GeSi3C3Sn (space group #156) by PET-OMAD-S (machine-learned potential) => enthalpy of formation 0.28 eV atom⁻¹
TiMoN (space group #119), +1.6% biaxial strain in the (001) plane, other dimensions held by LAK => D(E) averaged from about 0.2 eV below to about 0.2 eV above E_F 0.508 states/eV per atom